Simulation summary

Task: estimate the r2SCAN result for LiLuPtIn (space group F-43m).
Answer: net magnetization 0.00 μB/atom

Q: What does r2SCAN give for Mn₃Si₂ (space group I4/mmm)?
A: The net magnetization is 1.72 μB/atom.